DFT results

crystal; symmetry; system; method; remark; result
aluminogermanate sodalite Li4Al3Ge3O12I; -; neutral missing Al atom, Al-rich; DFT (r2SCAN); ends as another defect, in which one Li atom has moved into the empty site; change of net moment 1 μB
Cu2PaF8; I-42m; -; hybrid DFT (HSE06); -; sizes of the largest moments within atomic spheres (Cu) 0.48 μB
Ba2YBiO6; R-3; at 300 K; DFT (r2SCAN); -; "frequency below which heat is carried (50%) 110 cm-1; frequency below which heat is carried (90%) 300 cm-1"
ZrTa2Ir2Ga2; R-3m; -; DFT (r2SCAN); -; "field gradient Vzz (Ir) 9.18 ×10²¹ V/m²; field gradient's asymmetry (Ir) 0.00; quadrupole coupling size (Ir) 181 MHz; highest NQR line (Ir) 90.6 MHz"